DFT results

## ZnInGaSe4 (space group I-4), temperature: 300
Boltzmann equation in the hybrid HSE06 results
average lattice thermal conductivity at 300 K from the Boltzmann transport equation (HSE06): 6.53 W/(m·K)
lowest directional lattice thermal conductivity at 300 K from the Boltzmann transport equation with HSE06: 6.29 W/(m·K)
ratio of largest to smallest principal lattice thermal conductivity at 300 K from the phonon Boltzmann equation at the HSE06 level: 1.11
HSE06-BTE average phonon linewidth normalized by frequency at 300 K: 0.81 %
HSE06 BTE fraction of phonon thermal conductivity arising from intermode tunneling at 300 K: 0.80 %

## HfAsTe (space group Immm), temperature: 300
Boltzmann equation in the hybrid HSE06 results
remark: without scattering by electrons; metallic, and in good metals electrons carry most of the heat; the lattice part leaves out scattering by electrons, so may be too high
average lattice thermal conductivity at 300 K from the Boltzmann transport equation (HSE06): 14.27 W/(m·K)
lowest directional lattice thermal conductivity at 300 K from the Boltzmann transport equation with HSE06: 11.27 W/(m·K)
ratio of largest to smallest principal lattice thermal conductivity at 300 K from the phonon Boltzmann equation at the HSE06 level: 1.44

## MgCdZn2S4 (space group I-42m), temperature: 300
Boltzmann equation in the hybrid HSE06 results
average lattice thermal conductivity at 300 K from the Boltzmann transport equation (HSE06): 11.78 W/(m·K)
lowest directional lattice thermal conductivity at 300 K from the Boltzmann transport equation with HSE06: 11.52 W/(m·K)
ratio of largest to smallest principal lattice thermal conductivity at 300 K from the phonon Boltzmann equation at the HSE06 level: 1.03
HSE06-BTE average phonon linewidth normalized by frequency at 300 K: 1.33 %
HSE06 BTE fraction of phonon thermal conductivity arising from intermode tunneling at 300 K: 0.91 %

## Ba4Ag2O7 (space group P21/c), temperature: 300
Boltzmann equation in the hybrid HSE06 results
average lattice thermal conductivity at 300 K from the Boltzmann transport equation (HSE06): 1.48 W/(m·K)
lowest directional lattice thermal conductivity at 300 K from the Boltzmann transport equation with HSE06: 1.33 W/(m·K)
ratio of largest to smallest principal lattice thermal conductivity at 300 K from the phonon Boltzmann equation at the HSE06 level: 1.33
HSE06-BTE average phonon linewidth normalized by frequency at 300 K: 6.51 %
HSE06 BTE fraction of phonon thermal conductivity arising from intermode tunneling at 300 K: 23.85 %

## defect spinel Zn2Ti3O8, temperature: 300
Boltzmann equation in the hybrid HSE06 results
average lattice thermal conductivity at 300 K from the Boltzmann transport equation (HSE06): 9.13 W/(m·K)
lowest directional lattice thermal conductivity at 300 K from the Boltzmann transport equation with HSE06: 9.13 W/(m·K)
ratio of largest to smallest principal lattice thermal conductivity at 300 K from the phonon Boltzmann equation at the HSE06 level: 1.00
HSE06-BTE average phonon linewidth normalized by frequency at 300 K: 2.62 %
HSE06 BTE fraction of phonon thermal conductivity arising from intermode tunneling at 300 K: 6.93 %

## HfVO4 (space group C2/m), temperature: 300
Boltzmann equation in the hybrid HSE06 results
remark: without scattering by spins
average lattice thermal conductivity at 300 K from the Boltzmann transport equation (HSE06): 7.84 W/(m·K)
lowest directional lattice thermal conductivity at 300 K from the Boltzmann transport equation with HSE06: 5.48 W/(m·K)
ratio of largest to smallest principal lattice thermal conductivity at 300 K from the phonon Boltzmann equation at the HSE06 level: 1.90

## ZnIn2SnP4 (space group I-42m), temperature: 300
Boltzmann equation in the hybrid HSE06 results
average lattice thermal conductivity at 300 K from the Boltzmann transport equation (HSE06): 39.53 W/(m·K)
lowest directional lattice thermal conductivity at 300 K from the Boltzmann transport equation with HSE06: 39.44 W/(m·K)
ratio of largest to smallest principal lattice thermal conductivity at 300 K from the phonon Boltzmann equation at the HSE06 level: 1.01
HSE06-BTE average phonon linewidth normalized by frequency at 300 K: 0.32 %
HSE06 BTE fraction of phonon thermal conductivity arising from intermode tunneling at 300 K: 0.17 %

## GeSiO4 (space group P3121), temperature: 300
Boltzmann equation in the hybrid HSE06 results
average lattice thermal conductivity at 300 K from the Boltzmann transport equation (HSE06): 5.04 W/(m·K)
lowest directional lattice thermal conductivity at 300 K from the Boltzmann transport equation with HSE06: 3.82 W/(m·K)
ratio of largest to smallest principal lattice thermal conductivity at 300 K from the phonon Boltzmann equation at the HSE06 level: 1.96
mean relative phonon linewidth at 300 K (HSE06): 1.9 %
HSE06 coherence fraction κC/(κP + κC) at 300 K: 7.72 %

## fluorite-type YbF2, temperature: 300
Boltzmann equation in the hybrid HSE06 results
average lattice thermal conductivity at 300 K from the Boltzmann transport equation (HSE06): 4.35 W/(m·K)
lowest directional lattice thermal conductivity at 300 K from the Boltzmann transport equation with HSE06: 4.35 W/(m·K)
ratio of largest to smallest principal lattice thermal conductivity at 300 K from the phonon Boltzmann equation at the HSE06 level: 1.00
HSE06-BTE average phonon linewidth normalized by frequency at 300 K: 5.38 %
HSE06 BTE fraction of phonon thermal conductivity arising from intermode tunneling at 300 K: 6.23 %

## CuIn2AsTe2 (space group I-4m2), temperature: 300
Boltzmann equation in the hybrid HSE06 results
average lattice thermal conductivity at 300 K from the Boltzmann transport equation (HSE06): 8.07 W/(m·K)
lowest directional lattice thermal conductivity at 300 K from the Boltzmann transport equation with HSE06: 5.91 W/(m·K)
ratio of largest to smallest principal lattice thermal conductivity at 300 K from the phonon Boltzmann equation at the HSE06 level: 1.55
HSE06-BTE average phonon linewidth normalized by frequency at 300 K: 1.35 %
HSE06 BTE fraction of phonon thermal conductivity arising from intermode tunneling at 300 K: 0.82 %

## rhombohedral Sb2Te3 (space group R-3m), temperature: 300
Boltzmann equation in the hybrid HSE06+D3 results
average lattice thermal conductivity at 300 K from the Boltzmann transport equation (HSE06): 2.05 W/(m·K)
lowest directional lattice thermal conductivity at 300 K from the Boltzmann transport equation with HSE06: 1.34 W/(m·K)
ratio of largest to smallest principal lattice thermal conductivity at 300 K from the phonon Boltzmann equation at the HSE06 level: 1.79
HSE06-BTE average phonon linewidth normalized by frequency at 300 K: 2.53 %
HSE06 BTE fraction of phonon thermal conductivity arising from intermode tunneling at 300 K: 7.52 %
expt.: thermal conductivity = 4.2 W/(m K) (p-type, total)

## ordered Sc0.25Al0.75N (space group Amm2), temperature: 300
Boltzmann equation in the hybrid HSE06 results
average lattice thermal conductivity at 300 K from the Boltzmann transport equation (HSE06): 89.73 W/(m·K)
lowest directional lattice thermal conductivity at 300 K from the Boltzmann transport equation with HSE06: 72.89 W/(m·K)
ratio of largest to smallest principal lattice thermal conductivity at 300 K from the phonon Boltzmann equation at the HSE06 level: 1.67
HSE06-BTE average phonon linewidth normalized by frequency at 300 K: 0.30 %
HSE06 BTE fraction of phonon thermal conductivity arising from intermode tunneling at 300 K: 0.00 %

## BaCuSiTe3 (space group Pc), temperature: 300
Boltzmann equation in the hybrid HSE06 results
average lattice thermal conductivity at 300 K from the Boltzmann transport equation (HSE06): 0.29 W/(m·K)
lowest directional lattice thermal conductivity at 300 K from the Boltzmann transport equation with HSE06: 0.27 W/(m·K)
ratio of largest to smallest principal lattice thermal conductivity at 300 K from the phonon Boltzmann equation at the HSE06 level: 1.16
HSE06-BTE average phonon linewidth normalized by frequency at 300 K: 7.10 %
HSE06 BTE fraction of phonon thermal conductivity arising from intermode tunneling at 300 K: 48.00 %

## zinc-blende BePo (space group F-43m), temperature: 300
Boltzmann equation in the hybrid HSE06 results
average lattice thermal conductivity at 300 K from the Boltzmann transport equation (HSE06): 57.24 W/(m·K)
lowest directional lattice thermal conductivity at 300 K from the Boltzmann transport equation with HSE06: 57.24 W/(m·K)
ratio of largest to smallest principal lattice thermal conductivity at 300 K from the phonon Boltzmann equation at the HSE06 level: 1.00
HSE06-BTE average phonon linewidth normalized by frequency at 300 K: 0.50 %
HSE06 BTE fraction of phonon thermal conductivity arising from intermode tunneling at 300 K: 0.00 %

## ZrGeTe4 (space group Cmc21), temperature: 300
Boltzmann equation in the hybrid HSE06+D3 results
average lattice thermal conductivity at 300 K from the Boltzmann transport equation (HSE06): 3.99 W/(m·K)
lowest directional lattice thermal conductivity at 300 K from the Boltzmann transport equation with HSE06: 1.78 W/(m·K)
ratio of largest to smallest principal lattice thermal conductivity at 300 K from the phonon Boltzmann equation at the HSE06 level: 3.95
HSE06-BTE average phonon linewidth normalized by frequency at 300 K: 1.10 %
HSE06 BTE fraction of phonon thermal conductivity arising from intermode tunneling at 300 K: 2.00 %

## La2FeAlO6 (space group R-3), temperature: 300
Boltzmann equation in the hybrid HSE06 results
remark: without scattering by spins
average lattice thermal conductivity at 300 K from the Boltzmann transport equation (HSE06): 3.16 W/(m·K)
lowest directional lattice thermal conductivity at 300 K from the Boltzmann transport equation with HSE06: 2.99 W/(m·K)
ratio of largest to smallest principal lattice thermal conductivity at 300 K from the phonon Boltzmann equation at the HSE06 level: 1.18

## Mg2ZnO3 (space group P-3m1), temperature: 300
Boltzmann equation in the hybrid HSE06 results
average lattice thermal conductivity at 300 K from the Boltzmann transport equation (HSE06): 12.08 W/(m·K)
lowest directional lattice thermal conductivity at 300 K from the Boltzmann transport equation with HSE06: 8.75 W/(m·K)
ratio of largest to smallest principal lattice thermal conductivity at 300 K from the phonon Boltzmann equation at the HSE06 level: 1.57
HSE06-BTE average phonon linewidth normalized by frequency at 300 K: 2.01 %
HSE06 BTE fraction of phonon thermal conductivity arising from intermode tunneling at 300 K: 4.19 %

## CuMgV2O7 (space group Cc), temperature: 300
Boltzmann equation in the hybrid HSE06 results
remark: without scattering by spins
average lattice thermal conductivity at 300 K from the Boltzmann transport equation (HSE06): 2.12 W/(m·K)
lowest directional lattice thermal conductivity at 300 K from the Boltzmann transport equation with HSE06: 1.63 W/(m·K)
ratio of largest to smallest principal lattice thermal conductivity at 300 K from the phonon Boltzmann equation at the HSE06 level: 1.61

## Cu2ZnSiTeS3 (space group Cm), temperature: 300
Boltzmann equation in the hybrid HSE06 results
average lattice thermal conductivity at 300 K from the Boltzmann transport equation (HSE06): 4.70 W/(m·K)
lowest directional lattice thermal conductivity at 300 K from the Boltzmann transport equation with HSE06: 4.27 W/(m·K)
ratio of largest to smallest principal lattice thermal conductivity at 300 K from the phonon Boltzmann equation at the HSE06 level: 1.24
HSE06-BTE average phonon linewidth normalized by frequency at 300 K: 3.15 %
HSE06 BTE fraction of phonon thermal conductivity arising from intermode tunneling at 300 K: 2.10 %

## chalcopyrite AgGaSe2 (space group I-42d), temperature: 300
Boltzmann equation in the hybrid HSE06 results
average lattice thermal conductivity at 300 K from the Boltzmann transport equation (HSE06): 1.21 W/(m·K)
lowest directional lattice thermal conductivity at 300 K from the Boltzmann transport equation with HSE06: 1.17 W/(m·K)
ratio of largest to smallest principal lattice thermal conductivity at 300 K from the phonon Boltzmann equation at the HSE06 level: 1.06
HSE06-BTE average phonon linewidth normalized by frequency at 300 K: 4.00 %
HSE06 BTE fraction of phonon thermal conductivity arising from intermode tunneling at 300 K: 9.00 %
expt.: thermal conductivity = 0.011 W/(cm K) (chalcopyrite, single crystal)

## grossite CaAl4O7, temperature: 300
Boltzmann equation in the hybrid HSE06 results
average lattice thermal conductivity at 300 K from the Boltzmann transport equation (HSE06): 9.79 W/(m·K)
lowest directional lattice thermal conductivity at 300 K from the Boltzmann transport equation with HSE06: 8.21 W/(m·K)
ratio of largest to smallest principal lattice thermal conductivity at 300 K from the phonon Boltzmann equation at the HSE06 level: 1.49
HSE06-BTE average phonon linewidth normalized by frequency at 300 K: 1.19 %
HSE06 BTE fraction of phonon thermal conductivity arising from intermode tunneling at 300 K: 7.15 %

## LiMgPdSn-type TiFeCoAl, temperature: 300
Boltzmann equation in the hybrid HSE06 results
average lattice thermal conductivity at 300 K from the Boltzmann transport equation (HSE06): 91.26 W/(m·K)
lowest directional lattice thermal conductivity at 300 K from the Boltzmann transport equation with HSE06: 91.26 W/(m·K)
ratio of largest to smallest principal lattice thermal conductivity at 300 K from the phonon Boltzmann equation at the HSE06 level: 1.00
HSE06-BTE average phonon linewidth normalized by frequency at 300 K: 0.10 %
HSE06 BTE fraction of phonon thermal conductivity arising from intermode tunneling at 300 K: 0.00 %

## LiNi3AlO5 (space group C2/m), temperature: 300
Boltzmann equation in the hybrid HSE06 results
remark: without scattering by spins
average lattice thermal conductivity at 300 K from the Boltzmann transport equation (HSE06): 10.64 W/(m·K)
lowest directional lattice thermal conductivity at 300 K from the Boltzmann transport equation with HSE06: 8.96 W/(m·K)
ratio of largest to smallest principal lattice thermal conductivity at 300 K from the phonon Boltzmann equation at the HSE06 level: 1.37

## PdTeICl (space group P-1), temperature: 300
Boltzmann equation in the hybrid HSE06+D3 results
average lattice thermal conductivity at 300 K from the Boltzmann transport equation (HSE06): 2.18 W/(m·K)
lowest directional lattice thermal conductivity at 300 K from the Boltzmann transport equation with HSE06: 1.14 W/(m·K)
ratio of largest to smallest principal lattice thermal conductivity at 300 K from the phonon Boltzmann equation at the HSE06 level: 3.25
HSE06-BTE average phonon linewidth normalized by frequency at 300 K: 1.80 %
HSE06 BTE fraction of phonon thermal conductivity arising from intermode tunneling at 300 K: 5.00 %